Computed values

MFM capacitor at V = 0 (film: Pca21 ZrO₂ (001), both electrodes: W (110)), t = 6 cation planes, W (bcc) strained to film, abrupt, single-domain, P relative to Fm-3m fluorite; PBEsol with a finer k-mesh on r2SCAN+rVV10 geometries (remark: the same calculation in r2SCAN+rVV10 missed its lab check; the film is so thin that its interfaces distort its middle; includes any change in the interface's bonding); electron barrier change ΔΦn upon polarization switching (away from the electrode minus toward it) -0.16 eV
short-circuited TiN(111)/wz-Al₀.₆₇Sc₀.₃₃N(0001)/TiN(111) heterostructure with each electrode terminated by its Ti plane, 8 cation planes thick, ordered alloy with zigzag chains of the rarer cation, rock-salt TiN strained to fit the film, abrupt single-domain model, with 1 N added for each outermost cation at its top interface, at the bottom electrode; RPBE on r2SCAN+rVV10 geometries (remark: the same calculation in r2SCAN+rVV10 missed its lab check; the electrode is strained by up to 5.6%; an electrode reconstructed; includes any change in the interface's bonding); electron barrier change ΔΦn upon polarization switching (away from the electrode minus toward it) -0.89 eV
SrRuO₃/t-BaTiO₃ (P4mm)/SrRuO₃ (001) junction with SrO-terminated electrodes at zero bias (short circuit), ferroelectric thickness 17 cation layers, TiO₂ terminal planes, -2% strain along both in-plane axes, cubic perovskite SrRuO₃ contacts strained to match the film, ideally abrupt interfaces, one domain; LDA on r2SCAN+rVV10 geometries (remark: the same calculation in r2SCAN+rVV10 missed its lab check; sensitive to spin; a band edge is near the Fermi level in r2SCAN+rVV10, so carriers may spill into the film; includes any change in the interface's bonding); electron barrier change ΔΦn upon polarization switching (away from the electrode minus toward it) 1.10 eV
a shorted capacitor of polar (Pca21) Hf0.5Zr0.5O2 (001) between Mo(110) electrodes, 8 cation planes thick, ordered alloy, bcc Mo strained to fit the film, abrupt single-domain model, polarization counted from cubic fluorite, with 1/2 O added for each outermost cation at its top interface, at the bottom electrode; r2SCAN+rVV10 (remark: this method missed its lab check; includes any change in the interface's bonding); electron barrier change ΔΦn upon polarization switching (away from the electrode minus toward it) 0.21 eV; n-type Schottky barrier shift for P away from the electrode relative to P toward it, rescaled to a thick ferroelectric layer 0.21 eV; effective screening length λ_eff 0.017 angstrom
SrVO₃/t-PbTiO₃ (P4mm)/SrVO₃ (001) junction with VO₂-terminated electrodes at zero bias (short circuit), abrupt interfaces, cubic-phase perovskite SrVO₃ strained to match a single-domain, PbO-terminated film of 17 cation planes; PBEsol with a finer k-mesh on r2SCAN+rVV10 geometries (remark: the same calculation in r2SCAN+rVV10 missed its lab check; carriers spilled into the film in r2SCAN+rVV10, so barriers and fields reflect a pinned band edge, not the interface; includes any change in the interface's bonding); electron barrier change ΔΦn upon polarization switching (away from the electrode minus toward it) 0.93 eV
MFM capacitor at V = 0 (film: Pca21 ZrO₂ (001), both electrodes: Rh (111)), film: 8 cation layers, single domain, electrodes: FCC Rh strained to film, interfaces: abrupt, polarization reference: cubic fluorite; r2SCAN+rVV10 (remark: this method missed its lab check; includes any change in the interface's bonding); electron barrier change ΔΦn upon polarization switching (away from the electrode minus toward it) -0.37 eV; n-type Schottky barrier shift for P away from the electrode relative to P toward it, rescaled to a thick ferroelectric layer -0.32 eV; effective screening length λ_eff -0.026 angstrom
orthorhombic (Pca2_1) Hf₀.₅Zr₀.₅O₂(001) ferroelectric capacitor with Mo-terminated MoN(0001) electrodes at zero bias, thickness = 8 cation planes, ordered alloy configuration, misfit strain applied to the NiAs-type MoN electrodes, abrupt interfaces and a single domain assumed, polarization w.r.t. nonpolar cubic fluorite; PBEsol on r2SCAN+rVV10 geometries (remark: the same calculation in r2SCAN+rVV10 missed its lab check; the electrode is strained by up to 8.1%; includes any change in the interface's bonding); electron barrier change ΔΦn upon polarization switching (away from the electrode minus toward it) -0.70 eV
orthorhombic (Pca2_1) ZrO₂(001) ferroelectric capacitor with Ti-terminated TiN(111) electrodes at zero bias, 8 cation layers thick, TiN (NaCl structure) strained to the film's in-plane lattice, single-domain state, abrupt interfaces, polarization zero at cubic fluorite; RPBE on r2SCAN+rVV10 geometries (remark: the same calculation in r2SCAN+rVV10 missed its lab check; a band edge is near the Fermi level in r2SCAN+rVV10, so carriers may spill into the film; includes any change in the interface's bonding); electron barrier change ΔΦn upon polarization switching (away from the electrode minus toward it) 0.54 eV
MFM capacitor at V = 0 (film: Pca21 Hf₀.₅Zr₀.₅O₂ (111), both electrodes: Ru (0001)), 6 cation planes thick, ordered alloy, hcp Ru strained to fit the film, abrupt single-domain model, polarization counted from cubic fluorite, with 1/2 H added for each outermost cation at its top interface, at the top electrode; PBEsol with a finer k-mesh on r2SCAN+rVV10 geometries (remark: the same calculation in r2SCAN+rVV10 missed its lab check; includes any change in the interface's bonding); electron barrier change ΔΦn upon polarization switching (away from the electrode minus toward it) -0.05 eV
short-circuited TaC(111)/wz-Al₀.₆₇Sc₀.₃₃N(0001)/TaC(111) heterostructure with each electrode terminated by its C plane, single-domain film of 8 cation layers, zigzag-chain ordering of the minority cation, abrupt interfaces, rocksalt TaC coherently strained to the film; TASK on r2SCAN+rVV10 geometries (remark: the same calculation in r2SCAN+rVV10 missed its lab check; includes any change in the interface's bonding); electron barrier change ΔΦn upon polarization switching (away from the electrode minus toward it) -0.47 eV
MFM capacitor at V = 0 (film: Pca21 HfO₂ (001), both electrodes: Ag (111)), film: 8 cation layers, single domain, electrodes: FCC Ag strained to film, interfaces: abrupt, polarization reference: cubic fluorite; r2SCAN+rVV10 (remark: this method missed its lab check; includes any change in the interface's bonding); electron barrier change ΔΦn upon polarization switching (away from the electrode minus toward it) 0.35 eV; n-type Schottky barrier shift for P away from the electrode relative to P toward it, rescaled to a thick ferroelectric layer 0.36 eV; effective screening length λ_eff 0.029 angstrom
a shorted capacitor of wurtzite Zn0.67Mg0.33O (0001) between Ta-ended TaN(111) electrodes, 8 cation planes thick, ordered alloy with zigzag chains of the rarer cation, rock-salt TaN strained to fit the film, single domain; r2SCAN+rVV10 (remark: this method missed its lab check; an interface reacted; carriers spilled into the film in r2SCAN+rVV10, so barriers and fields reflect a pinned band edge, not the interface; includes any change in the interface's bonding); electron barrier change ΔΦn upon polarization switching (away from the electrode minus toward it) 0.46 eV; n-type Schottky barrier shift for P away from the electrode relative to P toward it, rescaled to a thick ferroelectric layer 0.47 eV; effective screening length λ_eff 0.025 angstrom